[DFT-PBEsol] In4GaP3Sb2 (Imm2): volume = 28 Å^3/atom
[DFT-HSE06] rhombohedral ScBi3S6 (#148), arsenic on the sulfur site (site 2 of 2), 1 out of 24: calculated maximum gap around the Fermi energy = 1.093 eV, total spin moment ms of the cell = 1 Bohr magnetons, maximum local spin moment = 0.429 Bohr magnetons
[DFT-r2SCAN] Mn2FeAs (F-43m), (110) surface, 6.0 Å film (remark: doubtful: it includes the strain energy of another functional's geometry): surface energy per unit area = 1.5 J/m2
[SevenNet-0 (machine-learned potential)] triclinic In2Al3PAs4 (#1), silicon on the phosphorus site, 1 out of 4: ΔE_sub = 1.4 eV
[DFT-HSE06] rock-salt MgSe (Fm-3m), Bi substituting for Mg, 1 in 16 (remark: doubtful: it includes the strain energy of another functional's geometry): ΔE_sub = 4.3 eV
[DFT-HSE06] monoclinic Mg2GaAl2InO8 (#8): threshold energy for strong absorption (10 per micrometer) = 5.987 eV, optical reflectance for 589 nm light = 7.183 %, RI at 589 nm = 1.732, imaginary refractive index (589 nm) = 0.000, RI at 193 nm = 1.940, imaginary refractive index (193 nm) = 0.211
[r2SCAN+SOC] monoclinic Ni2Zr3Ge4 (#12): average DOS within approximately ±0.4 eV of the Fermi level = 0.471 states/eV per atom
[DFT-PBEsol] monoclinic WCu4 (#6), neutral copper on the tungsten site (14-fold site), 30-site supercell: average DOS within approximately ±0.4 eV of the Fermi level = 0.547 states/eV per atom
[r2SCAN+SOC] orthorhombic Ti3AlB4 (#47): average DOS within approximately ±0.4 eV of the Fermi level = 0.417 states/eV per atom
[DFT-PBEsol] rhombohedral Mg2Zn3S2Te3 (#160), (11-20) surface plane, 4.2-Å-thick slab: surface energy per unit area = 0.3 J/m2
[DFT-PBEsol] trigonal Pt2AuAg3 (#164), cadmium on the silver site, 1 out of 18: average DOS within approximately ±0.4 eV of the Fermi level = 0.391 states/eV per atom
[DFT-HSE06] hexagonal Sc6FeSe2 (#189), (10-10) surface plane, 6.3-Å-thick slab: average DOS within approximately ±0.2 eV of the Fermi level = 0.732 states/eV per atom
[DFT-HSE06] monoclinic Pd8AgZn2 (#12), (100) surface plane, 6.5-Å-thick slab: work function Φ = 4.6 eV
[DFT-r2SCAN] ScIn4N5 (I4/m), (100) surface, 3.6 Å film: work function Φ = 4.5 eV
[DFT-PBEsol] monoclinic PdAu6In2 (#12), (001) surface plane, 8.0-Å-thick slab: surface energy per unit area = 1.1 J/m2
[DFT-r2SCAN] monoclinic Au5Ga2Ge2 (#12): cell parameter a = 12.93 Å, lattice constant b = 3.799 Å, c-axis lattice parameter = 8.642 Å, ρ = 11.92 g cm⁻³, average nearest-neighbor distance = 2.563 Å, conventional unit cell angle β = 123.5 degrees
[DFT (LDA)] hexagonal TeAsCl (#186), freestanding sheet, number of layers: 2: me* = 0.20 m₀
[DFT-HSE06] tetragonal Rb4GaI5 (#79), (100) surface plane, 5.6-Å-thick slab: EA = 1.9 eV
[DFT-r2SCAN] tetragonal AgAlSiTe4 (#82), neutral tellurium on the silver site, 35-site supercell: total spin moment ms of the cell = 1 Bohr magnetons, maximum local spin moment = 0.347 Bohr magnetons
[DFT (LDA)] SnGeO4 (Pmmm), Pb substituting for Sn (site 2 of 2), 1 in 6 (remark: doubtful: it includes the strain energy of another functional's geometry): ΔE_sub = 2.8 eV
[r2SCAN+SOC] tetragonal CaPtAuAl2 (#129), neutral aluminum self-interstitial, 30-site supercell: average DOS within approximately ±0.4 eV of the Fermi level = 0.412 states/eV per atom
[DFT-r2SCAN] hexagonal ZrNi2Si (#194): average DOS within approximately ±0.2 eV of the Fermi level = 0.699 states/eV per atom
[MACE-MPA-0 (machine-learned potential)] orthorhombic Ti2Mo3Si3 (#72), (010) surface plane, 9.7-Å-thick slab: surface energy per unit area = 2.6 J/m2
[HISS] triclinic InGaB2As4 (#1), (010) surface plane, 7.4-Å-thick slab: ionization potential = 5.6 eV
[DFT-HSE06] trigonal In2Te (#164): average DOS within approximately ±0.2 eV of the Fermi level = 0.260 states/eV per atom, mean Fermi velocity ⟨vF⟩ = 8.253 10⁵ m/s
[DFT-HSE06] monoclinic MgCd3Sn2O8 (#6): ρ = 7.073 g cm⁻³, average nearest-neighbor distance = 2.102 Å, cell parameter a = 5.462 Å, lattice constant b = 3.159 Å, c-axis lattice parameter = 9.891 Å, conventional unit cell angle β = 90.13 degrees
[N12-SX] monoclinic Mg3WO6 (#14): calculated min. direct gap = 5.035 eV
[DFT-PBEsol] VCrRu2 (P4/mmm): volume = 13 Å^3/atom
[DFT-r2SCAN] Sr3ZnIn (Cmcm), (001) surface, 8.5 Å film: average DOS within approximately ±0.2 eV of the Fermi level = 0.762 states/eV per atom
[DFT (LDA)] Si3CGe2 (Cm), neutral Ge interstitial, 36-atom cell, from the pure elements (remark: doubtful: it includes the strain energy of another functional's geometry): E_form = 2.3 eV
[HISS] Ruddlesden-Popper Sr2TiO4 (I4/mmm), (100) surface, 3.9 Å film: ionization potential = 5.6 eV
[rev-vdW-DF2] monoclinic MgYAg6 (#12): average DOS within approximately ±0.4 eV of the Fermi level = 0.384 states/eV per atom